Simulation summary

amorphous HfO2 with 6.7 OH per nm², reaction C4H11O3Si* + H* → Si(nBu)(OH)3 at a full inhibitor layer of butyltrihydroxysilane (bound by Si(nBu)(OH)3 + OH* → SiC4H11O3* + H2O; 4.2 per nm²), 1.19 nm² cell / transition-state theory on HSE06-D3(BJ)//r2SCAN+rVV10 (remark: r2SCAN+rVV10 missed its lab check on layers' densities and losses; one patch of a glass that a learned potential made; the reference surface relaxed to a lower form) / Arrhenius activation energy Ea,f of the forward step, T = 250 °C: 0.76 eV / log10 k_fwd (k_fwd in s⁻¹) at 250 °C: 6.0 / common logarithm of the rate coefficient for the reverse process (per second) at 250 °C: 8.8 / Arrhenius desorption energy E_des of the gaseous product, T = 250 °C: 2.06 eV / common logarithm of k_des in s⁻¹ for the volatile product at 250 °C: 1.6